Calculated properties

Calculations on Tl3Er2TmS6 in C2/m with r2SCAN+rVV10 yield a volume per atom of 25 Å³ per atom. Calculations on Ra2CaSeO6 in Fm-3m with DFT (r2SCAN) yield a volume per atom of 14 Å³ per atom.